{"formula": "bilayer of BiTeI (I-Bi-Te from the bottom) on BiTeI (Te-Bi-I from the bottom) sliding from AbC AcB to AbC BaC stacking", "case": "registry given bottom first, anions in caps", "xc": "LDA", "remark": "not checked against measurements", "2D elastic constant C11 of one layer [N/m]": 29.6, "2D elastic constant C12 of one layer [N/m]": 8.6}
{"formula": "MoSSe homobilayer with atomic sequence S-Mo-Se-Se-Mo-S from the bottom, on the sliding pathway from AbA BcB to AbA CaC", "case": "compressed along the stacking direction at 4 GPa, stacking written bottom first, anions in caps", "xc": "LDA", "remark": "not checked against measurements", "2D elastic constant C11 of one layer [N/m]": 135.2, "2D elastic constant C12 of one layer [N/m]": 29.4}